First-principles data

## RbLiThTe3 (Cmcm)
r2SCAN+rVV10 results
bulk modulus: 24 GPa

## monoclinic C₃₂H₂₀Cl₄Cu₂N₂O₈ (C2/m)
r2SCAN+rVV10 results
field gradient Vzz (N): -8.79 ×10²¹ V/m²
field gradient's asymmetry (N): 0.44
quadrupole coupling size (N): 4.35 MHz
highest NQR line (N): 3.74 MHz
field gradient Vzz (Cu): -17.9 ×10²¹ V/m²
field gradient's asymmetry (Cu): 0.08

## orthorhombic B₄Ta₃W₃ (Amm2)
DFT-r2SCAN results
volume: 12 Å³ per atom

## LaYAuSi3 (Fmmm)
DFT-r2SCAN results
states at the Fermi level per eV per atom of its element (La 5d): 0.80
states at the Fermi level per eV per atom of its element (La 4f): 0.063
states at the Fermi level per eV per atom of its element (Y 4d): 0.55
states at the Fermi level per eV per atom of its element (Au 5d): 0.078
states at the Fermi level per eV per atom of its element (Si 3p): 0.099